Computed values

## 4-methylamino-3-penten-2-one adsorbed on α-cristobalite SiO2(101) with 4.9 single silanols per nm², coverage 0.61 per nm², intact
r²SCAN+rVV10 results
shortest H···O hydrogen-bond distance (surface O-H donor): 1.60 Å
largest adsorption-induced change in C-C bond length: 0.014 Å
maximum change in C–O bond length upon adsorption: 0.013 Å
maximum change in C–N bond length upon adsorption: -0.012 Å

## SiMe3Cl adsorbed on amorphous Al2O3 with 7.2 OH per nm², coverage 0.90 per nm², intact
r²SCAN+rVV10 results
remark: one small patch, and a learned potential made the glass; the surface is metastable, as it has a lower form; at best metastable, as a reacted form is lower in r2SCAN+rVV10
d_min(H···Cl) for O-H···Cl hydrogen bonds donated by the surface: 2.36 Å
maximum change in Si–Cl bond length upon adsorption: 0.041 Å
maximum change in Si–C bond length upon adsorption: -0.016 Å